First-principles data

AlSiCN (No. 156), ε_biax = +2.4% in the (0001) plane | DFT-r2SCAN | static dielectric constant κ 9.8